β-Ge3N4, Pt_Ge, substituted fraction x = 1/12 by HSE06 -> substitution energy 5.39 eV
ordered Cd0.125Hg0.375Zn0.5Te [Pmm2], In_Hg (site 2 of 2), substituted fraction x = 1/6 by OFR2 (remark: doubtful: it includes the strain energy of another functional's geometry) -> substitution energy 0.23 eV
Ca5Ag2Al [Fmmm], Sn_Al, substituted fraction x = 1/4 by PET-OMat-S (machine-learned potential) -> substitution energy -1.33 eV
Sc2Rh3Sn2 [R3m], Si substituting for Sn (11-fold site), 1 in 8 by TM (remark: doubtful: it includes the strain energy of another functional's geometry) -> substitution energy 0.39 eV
TaPtZn2 [P4mm], W_Ta, substituted fraction x = 1/8 by rev-vdW-DF2 (remark: doubtful: it includes the strain energy of another functional's geometry) -> substitution energy 0.67 eV
Ni2AuSn4 [R-3m], Cd_Au, substituted fraction x = 1/4 by PET-OMat-S (machine-learned potential) -> substitution energy 0.60 eV
CaAg2In2 [Fmmm], Ga substituting for In (5-fold site), 1 in 12 by LDA (remark: doubtful: it includes the strain energy of another functional's geometry) -> substitution energy -0.15 eV
MgY6Ru5 [C2/m], Ag_Ru (site 3 of 3), substituted fraction x = 1/10 by r2SCAN -> substitution energy -0.30 eV
CaScNi2Al4 [Amm2], Cd_Ca, substituted fraction x = 1/4 by PET-OMat-S (machine-learned potential) -> substitution energy 0.75 eV
Fr2AgBiCl6 [Fm-3m], Mg_Bi, substituted fraction x = 1/4 by PET-MAD-S 1.6+D3(BJ) (machine-learned potential) -> substitution energy -3.94 eV
Ag2HgI4 [I-42m], Zn_Hg, substituted fraction x = 1/8 by r2SCAN -> substitution energy -0.99 eV
ordered InP0.5As0.25Sb0.25 [I-4], Se_As, substituted fraction x = 1/5 by PBEsol (remark: doubtful) -> substitution energy -0.32 eV
La2ZnGe [Fm-3m], Ca_La, substituted fraction x = 1/16 by AM05 (remark: doubtful: it includes the strain energy of another functional's geometry) -> substitution energy 0.15 eV
LaFeIn5 [P4/mmm], Mg_In (12-fold site), substituted fraction x = 1/20 by MACE-MPA-0 (machine-learned potential) (remark: not the ground state) -> substitution energy 0.24 eV
CaPd2Sb [Pnma], Ta substituting for Ca, 1 in 8 by HSE06 (remark: doubtful: it includes the strain energy of another functional's geometry) -> substitution energy 3.23 eV
CrPd9Au2 [P4/mmm], Zn_Au, substituted fraction x = 1/4 by r2SCAN (remark: not the ground state; doubtful) -> substitution energy -1.03 eV
pyrite-type PtN2, Zn_N, substituted fraction x = 1/16 by rVV10 (remark: doubtful: it includes the strain energy of another functional's geometry) -> substitution energy 4.18 eV
IrSn [P-3m1], Ni_Sn, substituted fraction x = 1/18 by r2SCAN (remark: doubtful) -> substitution energy 2.70 eV
SrSc2TiO6 [Pmn21], Y_Sr, substituted fraction x = 1/4 by PBEsol -> substitution energy -0.39 eV
ordered Ga0.625Al0.375As0.875Sb0.125 [Pm], In_Al (site 1 of 3), substituted fraction x = 1/6 by PBEsol -> substitution energy 0.58 eV
CaY2ZrAs4 [P2/m], Si_As (next to 1 Ca, 3 Y and 2 Zr), substituted fraction x = 1/16 by r2SCAN -> substitution energy 2.32 eV
SrPt2CuSi2 [P-3m1], Ge_Si, substituted fraction x = 1/8 by r2SCAN -> substitution energy 0.34 eV
AlB2-type YB2, vanadium on the yttrium site, substituted fraction x = 1/8 by PBEsol -> substitution energy 0.43 eV
SnHg3Se4 [I-42m], Al_Sn, substituted fraction x = 1/4 by r2SCAN -> substitution energy -1.25 eV
Sn2Ge2Si3 [P1], Sb_Si (site 5 of 6), substituted fraction x = 1/12 by r2SCAN (remark: doubtful) -> substitution energy 0.73 eV
Pd6Sn2Te [P-62m], Fe_Pd (13-fold site), substituted fraction x = 1/18 by HSE06 (remark: doubtful: it includes the strain energy of another functional's geometry) -> substitution energy 1.46 eV
Mg4Ag2Cu [R-3m], Sn_Mg (11-fold site), substituted fraction x = 1/16 by HSE06 -> substitution energy -0.21 eV
Mg3Zn5S7Se [P3m1], Al substituting for Zn (site 5 of 5), 1 in 15 by PBEsol -> substitution energy 0.97 eV
ordered Sn0.4Ge0.2Si0.4 [P1], Al_Si (site 2 of 4), substituted fraction x = 1/12 by LDA (remark: doubtful: it includes the strain energy of another functional's geometry) -> substitution energy 0.30 eV
Ga5BAs6 [P1], Sb_As (site 5 of 6), substituted fraction x = 1/24 by r2SCAN+SOC (remark: doubtful: it includes the strain energy of another functional's geometry) -> substitution energy 0.05 eV
Ta2WMoSe8 [P3m1], V substituting for Ta (site 2 of 2), 1 in 6 by rVV10 -> substitution energy 0.20 eV
ordered Si0.5Ge0.5 [R3], B_Si (site 3 of 4), substituted fraction x = 1/24 by r2SCAN (remark: doubtful) -> substitution energy 0.75 eV